First-principles data

r²SCAN shifted to the HSE06 gap predicts that Ca₃B₂N₄ [Pnnm] has a refractive index at 589 nm (along a) of 2.04, a refractive index at 589 nm (along b) of 2.05 and a refractive index at 589 nm (along c) of 2.01.

r²SCAN+rVV10 shifted to the HSE06 gap gives Bi₃SnNa₂K₃ [Ibca] a refractive index at 589 nm (along a) of 2.85, a refractive index at 589 nm (along b) of 3.78 and a refractive index at 589 nm (along c) of 2.83.

r²SCAN+rVV10 shifted to the HSE06 gap gives Sc₂CeTl₃S₆ [C2/m] a refractive index at 589 nm (along a) of 2.62, a refractive index at 589 nm (along b) of 2.62 and a refractive index at 589 nm (perpendicular to the ab plane) of 2.73.

r²SCAN shifted to the HSE06 gap gives Tl₃BO₃ [P6₃/m] a refractive index at 589 nm (across c) of 2.59 and a refractive index at 589 nm (along c) of 2.47.

r²SCAN+rVV10 shifted to the HSE06 gap predicts that InAgTeSe [I2₁2₁2₁] has a refractive index at 589 nm (along a) of 3.21, a refractive index at 589 nm (along b) of 3.21 and a refractive index at 589 nm (along c) of 3.13.

r²SCAN+rVV10 shifted to the HSE06 gap predicts that La₂GeI₂ [P-3m1] has a refractive index at 589 nm (across c) of 2.53 and a refractive index at 589 nm (along c) of 3.02.

r²SCAN+rVV10 shifted to the HSE06 gap gives CuC₆O₄N₈H₄ [P-1] a refractive index at 589 nm (at 62° from a) of 1.62, a refractive index at 589 nm (at 33° from b) of 1.70 and a refractive index at 589 nm (at 28° from a) of 2.10.

r²SCAN+rVV10 shifted to the HSE06 gap predicts that ErNd₂Tl₃Se₆ [C2/m] has a refractive index at 589 nm (along b) of 2.99, a refractive index at 589 nm (along a) of 2.99 and a refractive index at 589 nm (perpendicular to the ab plane) of 3.07.

r²SCAN shifted to the HSE06 gap predicts that RbTlMgF4 [I4mm] has a refractive index at 589 nm (across c) of 1.68 and a refractive index at 589 nm (along c) of 1.65.

r²SCAN+U shifted to the HSE06 gap predicts that CuCoS₂O₈ [P2₁/c] has a refractive index at 589 nm (nearly perpendicular to the bc plane) of 1.73, a refractive index at 589 nm (along b) of 1.78 and a refractive index at 589 nm (at 3° from c) of 1.86.

r²SCAN+rVV10 shifted to the HSE06 gap predicts that MoO₂Br₂ [Cc] has a refractive index at 589 nm (along b) of 2.49, a refractive index at 589 nm (along c) of 2.65 and a refractive index at 589 nm (perpendicular to the bc plane) of 3.84.

r²SCAN+U+rVV10 shifted to the HSE06 gap gives Co₂AgCsCl₈ [P1] a refractive index at 589 nm (nearly perpendicular to the ab plane) of 1.93, a refractive index at 589 nm (at 22° from b) of 0.39 and a refractive index at 589 nm (at 7° from a) of 0.47.

r²SCAN+U shifted to the HSE06 gap predicts that V₃Fe₂P₆O₂₄Te [P1] has a refractive index at 589 nm (at 55° from a) of 1.58, a refractive index at 589 nm (at 62° from c) of 1.72 and a refractive index at 589 nm (at 26° from b) of 1.91.

r²SCAN+rVV10 shifted to the HSE06 gap predicts that Na2CdSnSe2S2 [C2] has a refractive index at 589 nm (along b) of 2.46, a refractive index at 589 nm (at 5° from a) of 2.48 and a refractive index at 589 nm (nearly perpendicular to the ab plane) of 2.69.

r²SCAN shifted to the HSE06 gap predicts that Sr2SmCu2TaO8 [P4/mmm] has a refractive index at 589 nm (across c) of 2.48 and a refractive index at 589 nm (along c) of 2.10.

r²SCAN+rVV10 shifted to the HSE06 gap gives C₁₄H₁₄S₂ [P2₁] a refractive index at 589 nm (at 13° from a) of 1.83, a refractive index at 589 nm (along b) of 1.89 and a refractive index at 589 nm (at 16° from c) of 1.92.

r²SCAN+rVV10 shifted to the HSE06 gap gives C₁₂H₂₅Cl₃CuN₄ [R3] a refractive index at 589 nm (across c) of 1.69 and a refractive index at 589 nm (along c) of 1.76.

r²SCAN shifted to the HSE06 gap gives CeLi₂K₂S₄ [C2/m] a refractive index at 589 nm (nearly perpendicular to the ab plane) of 2.19, a refractive index at 589 nm (at 10° from a) of 2.39 and a refractive index at 589 nm (along b) of 2.42.

r²SCAN shifted to the HSE06 gap predicts that AgBaF₆ [P-1] has a refractive index at 589 nm (at 44° from c) of 1.98, a refractive index at 589 nm (at 16° from a) of 2.03 and a refractive index at 589 nm (at 47° from c) of 2.32.

r²SCAN+U shifted to the HSE06 gap predicts that Co₂NaTeO₆ [R3] has a refractive index at 589 nm (across c) of 2.16 and a refractive index at 589 nm (along c) of 2.05.

r²SCAN+rVV10 shifted to the HSE06 gap predicts that C₉H₆O₄ [P2₁/c] has a refractive index at 589 nm (at 10° from a) of 1.54, a refractive index at 589 nm (at 32° from c) of 2.02 and a refractive index at 589 nm (along b) of 2.02.

r²SCAN shifted to the HSE06 gap predicts that CuCaCsF₆ [Imma] has a refractive index at 589 nm (along a) of 1.70, a refractive index at 589 nm (along b) of 1.58 and a refractive index at 589 nm (along c) of 1.60.

r²SCAN shifted to the HSE06 gap predicts that TlCuPSe3 [P21/c] has a refractive index at 589 nm (along b) of 3.06, a refractive index at 589 nm (at 51° from a) of 3.08 and a refractive index at 589 nm (at 10° from c) of 3.25.

r²SCAN+U+rVV10 shifted to the HSE06 gap predicts that Ni₃Cs₈O₈ [C2/m] has a refractive index at 589 nm (along b) of 1.73, a refractive index at 589 nm (at 40° from a) of 1.90 and a refractive index at 589 nm (at 24° from c) of 2.03.

r²SCAN+rVV10 shifted to the HSE06 gap predicts that Ag₂RbSbCl₆ [R3] has a refractive index at 589 nm (across c) of 2.03 and a refractive index at 589 nm (along c) of 1.98.

r²SCAN shifted to the HSE06 gap predicts that KTi(CO3)(PO4) [P21] has a refractive index at 589 nm (along b) of 1.69, a refractive index at 589 nm (at 17° from a) of 1.71 and a refractive index at 589 nm (at 25° from c) of 1.82.

r²SCAN shifted to the HSE06 gap predicts that ULi₃S₄ [I4/mmm] has a refractive index at 589 nm (across c) of 2.71 and a refractive index at 589 nm (along c) of 2.86.

r²SCAN+rVV10 shifted to the HSE06 gap predicts that C4H7NO4 [C2/c] has a refractive index at 589 nm (along b) of 1.57, a refractive index at 589 nm (at 4° from a) of 1.64 and a refractive index at 589 nm (nearly perpendicular to the ab plane) of 1.67.

r²SCAN+U shifted to the HSE06 gap gives ZnCoF4 [C2/c] a refractive index at 589 nm (along b) of 1.58, a refractive index at 589 nm (along c) of 1.59 and a refractive index at 589 nm (perpendicular to the bc plane) of 1.59.

r²SCAN shifted to the HSE06 gap predicts that KZn₂BO₃Cl₂ [R32] has a refractive index at 589 nm (across c) of 1.56 and a refractive index at 589 nm (along c) of 1.58.

r²SCAN+rVV10 shifted to the HSE06 gap predicts that AgPb2Br5 [C2/c] has a refractive index at 589 nm (along b) of 2.40, a refractive index at 589 nm (at 33° from a) of 2.44 and a refractive index at 589 nm (at 26° from c) of 2.49.

r²SCAN+rVV10 shifted to the HSE06 gap predicts that NaIBr [C2/m] has a refractive index at 589 nm (along b) of 1.75, a refractive index at 589 nm (at 22° from c) of 1.77 and a refractive index at 589 nm (at 16° from a) of 2.89.